Computed values

Crystal, Symmetry, Method, Calculated energy gap [eV]
BiAs3Se2Te4, "R3m, no. 160", rev-vdW-DF2, 0.18